When a Si dangling bond (backed by two Si and one Ge, a centre of the Pb family) near the interface of SiO$_2$ on Si$_{0.75}$Ge$_{0.25}$(001) pseudomorphic to Si (0.9 Å into the Si0.75Ge0.25 from interface 1, total charge -1, reaction: Si-H + H in a bond of the channel → bare Si + H2) is calculated with r²SCAN (remark: one path at one site in one model; the bonds that change differ from those named; the same calculation in HSE06 missed its lab check), the E$_a$ (forward) is 0.82 eV.
We ran transition-state theory on optB88-vdW//r²SCAN+rVV10 (no better than guessing on published processes) on the initial uptake of MoO2Cl2 after the inhibitor bis(dimethylamino)dimethylsilane (100 Pa; a layer with a one-molecule gap in each cell wherever it stays) on bare Mo(110) versus amorphous SiO2 with 4.1 OH per nm² (precursor at 10 Pa) (remark: r2SCAN+rVV10 missed its lab check on sticking probabilities; first steps on ideal surfaces, not a film's selectivity; one patch of a glass that a learned potential made; the slab has a lower form; this approach missed its lab check on selectivity; uptake on Mo(110) is rough) and found that its base-10 logarithm of the uptake rate on Mo(110) relative to SiO$_2$ at 250 °C is 5.6.